DFT results

* clean Ru(0001) surface, reaction Ru(cymene)(chd) → Ru(cymene)* + chd* (Ru(cymene)(chd) = (1,3-cyclohexadiene)(p-cymene)ruthenium) at a full inhibitor layer of aniline (bound by aniline → C6H6N* + ½ H2; 1.9 per nm²), 1.57 nm² slab cell, gas phase at 10 Pa: transition-state theory on rev-vdW-DF2//r2SCAN+rVV10 (remark: not checked against measurements; a spectator ligand has slipped on or left its metal; from a constrained structure, not a true saddle; its electronic state is in doubt; with estimated vibrations) log10 of the first-order rate constant for reaction of the adsorbed species, in s⁻¹, at 250 °C -7.7